compound & case & theory & remark & Rh 3d5/2 binding energy (referenced to the Fermi level, calibrated to one measured line) [eV] & Rh 3d5/2 binding energy shift relative to the substrate peak [eV] & initial-state Rh 3d5/2 chemical shift referenced to the substrate signal [eV] & final-state relaxation term in BE(Rh 3d5/2) − BE(substrate Rh 3d5/2) [eV] \\
\hline
pristine Rh(111) & surface Rh atom (bonded to 9 Rh, and to N and 3 Si of the adsorbate; level with the adsorbate-free surface's top heavy atom) beside reacted trisilylamine (split into H3NSi3 (on Rh) and 6 × H (on Rh)), coverage 1.01 per nm² & r2SCAN ΔSCF on r2SCAN+rVV10 geometries & its lab check passed, but had no case like this; other products may be lower & 307.38 & 0.17 & -0.04 & 0.21 \\